crystal  theory  remark  log10 of the upper limit to the high-pressure-limit rate constant (s⁻¹) at 200 °C  log10 of the upper limit to the high-pressure-limit rate constant (s⁻¹) at 300 °C  log10 of the upper limit to the high-pressure-limit rate constant (s⁻¹) at 400 °C
gas-phase reaction CuCl(N2) → CuCl + N2  a collision-limit estimate on CCSD(T)//PBE0-D3(BJ)  not checked against measurements  4.2  6.4  8.0